## strontium ruthenium germanide SrRu2Ge2 (I4/mmm), Al_Ge, 1 out of 10
HSE06 results
density of states within about 0.4 eV of the Fermi energy: 0.272 states/eV per atom

## zirconium iron germanide ZrFe6Ge6 (P6/mmm), (10-11) surface, 11.3 Å thick
PBEsol results
remark: not the ground state
density of states within about 0.2 eV of the Fermi energy: 0.901 states/eV per atom
spin polarization ratio near the Fermi energy: -29.85 %
largest single-site spin moment (m_max): 2.021 μB

## strontium silver vanadium telluride SrAgVTe3 (P2_1/m)
HSE06 results
largest single-site spin moment (m_max): 2.205 μB

## Ti3Ir2NiInAl2(010) (Amm2), 6.2 Å thick
r2SCAN results
work function Φ: 4.3 eV

## Zr2Pt2S3Se5 (Pm)
vdW-DF-cx results
remark: doubtful: it includes the strain energy of another functional's geometry
formation energy from the elements: -1.0 eV/atom

## MgZn3Se3Te(11-20) (R3m), 8.2 Å thick
PET-MAD-S 1.6 (machine-learned potential) results
surface energy per unit area: 0.4 J/m²

## cadmium zinc sulfide CdZn5S6 (Cm), neutral V_Zn (site 4 of 5), 24-atom supercell
AK13 results
remark: doubtful: the moment doesn't fit the electron count, so bands are partly filled on this k-mesh
total magnetization of the cell: 1.704 μB
largest single-site spin moment (m_max): 0.315 μB

## Ta2RuPt intermetallic (I4/mmm), (100) surface, 6.1 Å thick
r2SCAN results
density of states within about 0.2 eV of the Fermi energy: 0.991 states/eV per atom